First-principles data

When an O atom (neighbours Ga at 2.00 Å (which has 5 O), Zn at 2.10 Å (4 O), In at 2.14 Å (5 O), In at 2.43 Å (6 O); 1.91 Å from the defect) at an O vacancy (charge +2; the missing O was bonded to 2 In and 2 Ga; nearest metals Ga at 2.0 Å, Ga at 2.3 Å, In at 2.5 Å, In at 2.5 Å and Ga at 3.0 Å) in a-InGaZnO4 model prepared by cooling at 3 K/ps is calculated with LAK on r2SCAN geometries (remark: such values missed their lab check; a learned potential made the glass), the quadrupole coupling C_Q of ¹⁷O is 2.03 MHz and the field-gradient asymmetry η is 0.41.

We ran transition-state theory on rev-vdW-DF2//r2SCAN+rVV10 on the reaction O-H* + MoCp2H2 → O-MoH(C5H5)2* + H2 (MoCp2H2 = bis(cyclopentadienyl)dihydridomolybdenum) on Cu2O(100) surface bearing 5.6 bridging OH groups per nm², representing the native oxide of copper (at a gas pressure of 10 Pa, in a 1.43 nm² simulation cell) (remark: this method missed its lab check on sticking probabilities; a higher saddle may lie on the way; an unconfirmed saddle; with estimated vibrations) and found that its log10 of the rate constant of the reaction from the adsorbed state in s⁻¹ (250 °C) is -8.1.

When alpha-Ta3Ge (r2SCAN-relaxed structure) is calculated with PBEsol + Boltzmann transport with a constant mean free path (remark: the same calculation in r2SCAN missed its lab check), the apparent carrier density from the size of the mean Hall coefficient at 295 K is 0.610 ×10²² cm⁻³ and the Hall mobility at 295 K per nm of mean free path is 2.97 cm²/(V s).

When a neutral K atom interacting with a neutral Rh atom in vacuum (unrestricted formalism, lowest electronic state obtained) is calculated with scalar-relativistic r2SCAN, the expectation value of S² (0.25 Å apart) is 2.01, the expectation value of S² (0.3 Å apart) is 2.01, the expectation value of S² (0.35 Å apart) is 6.01, the expectation value of S² (0.4 Å apart) is 2.01, the expectation value of S² (0.45 Å apart) is 0.00 and the expectation value of S² (0.5 Å apart) is 0.00.

When CH3NCH* → CH3N* + CH* on Al/Rh-terminated RhAl(110) is calculated with RPBE//rev-vdW-DF2, the activation barrier from the adsorbed reactant is 1.64 eV.

When the etch step (*Si)GeBr3 + HF(g) + H2O(g) → *SiH + GeBr3F(g) + H2O(g) (HF breaking the last Ge-Si back bond, with H2O as the proton's relay) on H-terminated Si(111) (one H per surface Si atom) (1.15 nm² supercell) is calculated with HSE06-D3(BJ)//r2SCAN+rVV10 with a ωB97M-V cluster correction (remark: r2SCAN+rVV10 missed its lab check on barriers), the activation barrier (from the adsorbed state) is 3.13 eV, the transition-state energy (relative to the separated reactants) is 2.39 eV and the reverse barrier (from the adsorbed products) is 2.55 eV.

We ran r²SCAN on Ti substituting for Ru at the Σ3 (112)[1-10] symmetric tilt grain boundary in CsCl-type RuAl (most stable site, one solute atom per 0.87 nm²) (remark: the host has moments that may be an artifact) and found that its shortest Ti-Ru distance from the solute is 2.34 Å, its shortest Ti-Al distance from the solute is 2.62 Å, its Bader charge of the Ti solute is 1.26 e and its Voronoi volume of the Ti solute is 14.5 Å³.

When the gas-phase reaction HfMe4 + H2S → HfMe3(SH) + CH4 is calculated with transition-state theory on PBE0-D3(BJ) (remark: not checked against measurements; the barrier from the reactants' complex may be much higher), the log10 of the rate per molecule in s⁻¹ under 100 Pa of the co-reactant (200 °C) is 1.3, the log10 of the rate per molecule in s⁻¹ under 100 Pa of the co-reactant (300 °C) is 1.6 and the log10 of the rate per molecule in s⁻¹ under 100 Pa of the co-reactant (400 °C) is 1.9.

When the reaction Al(CH3CH(CH2)CH3)(dmap)* → Al(CH3CH(CH2)CH3)* + dmap* on Al-terminated θ-CuAl2(001) (dmap: 1-dimethylamino-2-propoxide) is calculated with r2SCAN+rVV10//rev-vdW-DF2 (remark: this method puts whole depositions too far uphill), the reaction energy (each species adsorbed separately) is 0.03 eV.

When a surface Mo atom (bonded to O and 10 Mo, and to S of the adsorbate; 1.1 Å below the adsorbate-free surface's top heavy atom) beside reacted HexSH (split into C6H13S (on Mo) and H (on Mo)) on Mo(110) with half a monolayer of O adsorbed at three-fold hollows in a (2×1) pattern (coverage = 0.89/nm2) is calculated with r2SCAN ΔSCF on r2SCAN+rVV10 geometries (remark: its lab check passed, but had no case like this; other products may be lower), the core-level Mo 3d5/2 binding energy (from the Fermi level, calibrated to one measured line) is 228.11 eV, the core-level Mo 3d5/2 binding-energy shift (relative to the substrate's own line) is 0.22 eV, the initial-state part of the Mo 3d5/2 shift (relative to the substrate's own line) is 0.32 eV and the final-state (screening) part of the Mo 3d5/2 shift (relative to the substrate's own line) is -0.10 eV.

We ran HSE06 ΔSCF on r2SCAN geometries on an In atom (with a share of the trapped electrons; neighbours O at 2.10, 2.10 and 2.20 Å; nearest metal Ga at 2.60 Å; 2.92 Å from the defect) at interstitial H (charge -1; as a hydroxyl; nearest metals Ga at 2.5 Å, In at 2.6 Å, In at 2.8 Å, In at 2.9 Å and In at 3.0 Å) in amorphous In-Ga mixed oxide with a molar In-to-Ga ratio of 1:1 (remark: not checked against measurements; a learned potential made the glass; metals trap two of the electrons, and in HSE06 such forms are almost never as stable as charge +1; includes a lasting rearrangement of the glass; without the cell's charged background, about 0.2 eV higher per unit of positive charge) and found that its core-level In 3d binding-energy shift (relative to its element's mean in the defect-free film) is -0.61 eV.

When GaN (P63mc) is measured, the defect level below the conduction band is 29 meV (for Si, donor, from zero-field 1s-2p transition energy taken as 3/4 of binding energy, magneto-optical 1s-2p+ absorption). We ran HSE06 on substitutional silicon on the nitrogen site (Si_N) in hexagonal GaN (spin-polarized, total moment 1 μB at charge state +2 and 2 μB at charge state +1, not the lowest-energy structure but a metastable one at charge state +1) (remark: it has rearranged away from the named sites; one charge is never the lowest (negative U); the same atoms are lower as another defect) and found that its transition level above valence band (+2/+1) is 2.34 eV and its transition level below conduction band (+2/+1) is 0.88 eV.

We ran r2SCAN-D4//ωB97X-D3(BJ) on the gas-phase dissociation BMe2(CH2tBu) → BMe2 + CH2tBu (remark: not checked against measurements) and found that its bond dissociation energy at 0 K is 3.87 eV.

When the recoil ejection of CuCl from the surface of (111)-oriented copper with 1.5 × 10¹⁴ chlorine atoms/cm² added to its bare surface (kick along the outward normal to the group CuCl as a whole with ligands that it shared with its neighbours, which has 9 Cu-Cu and 2 Cl-Cu bonds to the surface and whose Cu lies 1.84 Å below the highest atom, 0.66 nm² cell at 0 K) is calculated with r2SCAN molecular dynamics (remark: this method missed its lab check on differences between elements' cohesive energies; the threshold for a recoil of one of its atoms alone could be quite different), the threshold recoil energy is 4.72 eV and the ratio of the threshold recoil energy to the frozen-atom removal energy is 0.96.

When (cyclopentadienyl)tris(dimethylamido)hafnium adsorbed on a full inhibitor layer of 2,2,6,6-tetramethyl-3,5-heptanedione (enol) (bound by Hthd + OH* → C11H19O2* + H2O; 1.7 per nm²) on amorphous HfO2 with 6.7×10¹⁴ OH/cm² (1.19 nm² surface unit cell) is calculated with rev-vdW-DF2//r2SCAN+rVV10 (remark: not checked against measurements; one patch of a glass that a learned potential made), the molecular adsorption energy (negative if bound) is -0.67 eV.

We ran r²SCAN on t-phase HfO2 (space group P42/nmc) with 3.12 cation% La and 3.12 cation% Ta (zero external stress, random alloy modelled by one Hf30LaTaO64 SQS) (remark: the same calculation in r2SCAN+rVV10 missed its lab check; the tetragonal cell is distorted, and is tetragonal only on average) and found that its energy relative to the polar Pca21 phase is 66.0 meV per formula unit.

We ran TASK on r2SCAN geometries on 4H-SiC (P63mc) with Al on 0.781% of the Si sites (3.8×10²⁰ cm⁻³) (periodic array of neutral dopants, site beside 4 C (hexagonal), at the undoped r2SCAN lattice, site symmetry 3m, no spin-orbit coupling) (remark: not checked against measurements; another form is close in energy, and other methods may prefer it) and found that its Fermi level below the valence band edge is 0.073 eV and its Fermi level below the conduction band edge is 2.988 eV.

When NiSi (space group Pnma) (MnP structure with b < a < c, under uniaxial tensile stress in the [100] direction) is calculated with r²SCAN (remark: past the peak, where the crystal may have given way), the transverse strain (along [010], at 4.4% tensile strain) is -4.6 %.

When the gas-phase dissociative electron attachment e⁻ + PH(SiH3) → P(SiH3)⁻ + H is calculated with ωB97M-V//ωB97X-D3(BJ) (remark: not checked against measurements), the thermochemical threshold energy at 0 K is 1.62 eV.

We ran HSE06 ΔSCF on r2SCAN+rVV10 geometries on a C atom (bonded to 3 H and C; one of 2 alike) of intact adsorbed acetylacetone (enol) on clean MgO(100) surface (coverage = 0.71/nm2) (remark: not checked against measurements; at best metastable, as a reacted form is lower) and found that its core-level C 1s binding-energy shift (relative to C bonded to 3 H and C in gaseous Hacac, 1.50 Å from its heavy neighbour) is -0.40 eV.

When the gas-phase dissociation AlBr3(SMe2) → AlBr3 + Me2S is calculated with CCSD(T)//ωB97X-D3(BJ) (remark: not checked against measurements), the bond dissociation energy at 0 K is 1.24 eV.

When a coherent epitaxial Os layer on a one-monolayer-thick WS2 sheet (3 ML coverage) is calculated with r2SCAN+rVV10, the work function is 4.52 eV, the shortest distance from the first layer to substrate S is 2.31 Å, the Bader charge per atom of the first layer is 0.04 e, the magnitude of the top layer's Hirshfeld spin moment per atom is 0.00 μB and the top layer's d-band centre relative to the Fermi level is -1.45 eV.

We ran ωB97X-D3(BJ) on the gas-phase oxidative-addition pathway from PtCl2(CO)2 + SiH2Cl2 to Pt(SiH2Cl)Cl3(CO)2 and found that its reaction entropy at 298 K and 1 bar is -150.8 J/(mol K) and its zero-point contribution to the reaction enthalpy is -1.7 kJ/mol.

We ran rev-vdW-DF2 on r2SCAN+rVV10 geometries on one Kr atom in standard-density a-SiO2 network prepared by the bond-switch technique (single-cell bottleneck in a ring containing 7 silicon and 7 oxygen atoms, center-to-nearest-atom distance 2.3 Å in the pristine glass, closest approach 2.68 Å between Kr and O) (remark: the same calculation in r2SCAN+rVV10 missed its lab check on average over such films; the glass is a bond-switching model) and found that its barrier to permeation (highest point of the easiest path through the glass, relative to the free gas) is 1.57 eV and its barrier to diffusion (highest point of the easiest path through the glass, relative to the lowest site) is 1.63 eV.